optB88-vdW gives SrCuP (strontium copper phosphide) in P63/mmc (at the lattice parameters of BaCuP) a N(E) within ~0.2 eV of EF of 0.118 states/eV per atom.